First-principles data

At the DFT (r2SCAN) level, a Fe3 Ga2(11-20) slab (R-3m) (film 6.1 angstroms in thickness) (remark: doubtful: it includes the strain energy of another functional's geometry) shows a surface energy per unit area of 1.7 J m-2.